First-principles data

crystal & space group & case & functional & remark & heat of formation [eV/atom] & expt. \\
\hline
SnSiO4 & Cmmm & - & SevenNet-0 (machine-learned potential) & - & -2.0 & - \\
ordered Cs0.5Rb0.5I4 & Pc & - & AM05 & doubtful: it includes the strain energy of another functional's geometry & -0.8 & - \\
GeTi3O8 & C2 & - & vdW-DF-cx & doubtful: it includes the strain energy of another functional's geometry & -2.7 & - \\
BaCd2PAs & P4mm & - & GGA-PBEsol & - & -0.5 & - \\
MgCdZnO3 & Cmc21 & - & rSCAN & doubtful: it includes the strain energy of another functional's geometry & -1.9 & - \\
MgMn6Sn6 & P6/mmm & spins ferromagnetic & r²SCAN & doubtful & -0.1 & - \\
33R-SiC & R3m & - & PET-OMat-S (machine-learned potential) & - & -0.3 & SiC (β, cubic, F-43m): formation enthalpy = -65.3 kJ/mol (298 K) \\
PdCo3 & Cmmm & - & LDA & doubtful: it includes the strain energy of another functional's geometry & 0.1 & - \\
PdNi3Ge2Si2 & Pm & - & PET-OMat-S (machine-learned potential) & - & -0.4 & - \\
VNbC2 & P-6m2 & - & MACE-MPA-0 (machine-learned potential) & doubtful: it relaxed to a cell whose proportions differ from the given one's by over 8% & -0.4 & - \\
ZrO2 & P3121 & - & MACE-MPA-0+D3(BJ) (machine-learned potential) & - & -3.1 & ZrO2 (monoclinic, P21/c): formation enthalpy = -1101 kJ/mol \\
TiPtNi2Si4 & Pm & - & PET-OMat-S (machine-learned potential) & - & -0.4 & - \\
L12 Cu3Ag & Pm-3m & - & rVV10 & doubtful: it includes the strain energy of another functional's geometry & 0.1 & - \\
NaBiTe2 & R3m & - & GGA-PBEsol & - & -0.3 & - \\
SnZnSeTe & P4/mmm & - & LDA & - & -0.2 & - \\
MgAg & Cmcm & - & TPSS & doubtful: it includes the strain energy of another functional's geometry & -0.2 & MgAg (β-brass type): formation enthalpy = -36.9 kJ/mol (273 K) \\
LiTaN2 & R-3m & - & GGA-PBEsol & doubtful: it includes the strain energy of another functional's geometry & -1.2 & - \\
PtNi3Ge4 & P4/mmm & - & PET-OMat-S (machine-learned potential) & - & -0.1 & - \\
Fe2InSb & P-6m2 & - & GGA-PBE & doubtful: it includes the strain energy of another functional's geometry & 0.1 & - \\
Na2SnBr3I3 & Fmm2 & - & GGA-PBE & - & -1.0 & - \\
MoNb2N3 & P-62m & - & optB88-vdW & doubtful: it includes the strain energy of another functional's geometry & -1.1 & - \\
ordered Ta0.5Nb0.5W & Pmmm & - & GGA-PBEsol & - & -0.1 & - \\
Mg3P2 & P-3m1 & - & PBEsol+D3(BJ) & doubtful: it includes the strain energy of another functional's geometry & -0.7 & Mg3P2 (Ia-3): formation enthalpy = -464.42 kJ/mol (298 K) \\
ordered GaAs0.5Sb0.5 & P3m1 & - & PBE+D3 & - & -0.2 & - \\
ordered Sc0.8In0.2N & I4/mmm & - & GGA-PBEsol & doubtful: it includes the strain energy of another functional's geometry & -1.6 & - \\
Ca2ZrTiO6 & Amm2 & - & WC & doubtful: it relaxed to a cell whose proportions differ from the given one's by over 8% & -3.3 & - \\
HfZr2TiO8 & Pmm2 & - & rSCAN & doubtful: it includes the strain energy of another functional's geometry & -3.6 & - \\
TiW2Ge3Si3 & Cm & - & PET-OMAD-S (machine-learned potential) & - & -0.3 & - \\
WGeSi & I4mm & - & GGA-PBE & - & -0.1 & - \\
TlAlZr2O6 & Amm2 & - & GGA-PBEsol & - & -2.7 & - \\
CaPt5 & P6/mmm & - & GGA-PBEsol & - & -0.5 & - \\
TaWSe2S2 & - & sheet & GGA-PBEsol & - & -0.8 & - \\